Calculated properties

We ran a mean-field microkinetic model on optB88-vdW//rev-vdW-DF2 (worse than guessing on published processes) on thermal ALD of NiSi on Ni/Si-terminated NiSi(010) (axes b < a < c) from Ni(iPr-amd)2, then Si2H6 (doses: 10 Pa for 2 s then 100 Pa for 10 s, with 5 s purges, iPr-amd: N,N'-diisopropylacetamidinate) (remark: this model missed its lab check; growth from the precursor alone may be false; the precursor already loosens a ligand as it lands; the model has no sink for the precursor's carbon, so any that stays limits growth; saturation is unsure, as dense layers rebuild the surface; no growth of NiSi, with solid C favoured; that may be false, as this functional puts deposition too far uphill) and found that its net Ni growth per cycle (200 °C) is 0.00 atoms/nm² and its net Si growth per cycle (200 °C) is 0.00 atoms/nm². When thermal ALD of Ni on Ni(111) from Ni(CH2CHCH2)2, then O2, then H2 (doses: 10 Pa for 2 s then 100 Pa for 10 s then 100 Pa for 10 s, with 5 s purges) is calculated with a mean-field microkinetic model on optB88-vdW//rev-vdW-DF2 (worse than guessing on published processes) (remark: this model missed its lab check; the model has no sink for the precursor's carbon, so any that stays limits growth; unlimited, CVD-like growth from an endless supply of gas, with solid C favoured), the net Ni growth per cycle (300 °C) is 18 atoms/nm² and the net Ni growth per cycle (400 °C) is 78 atoms/nm².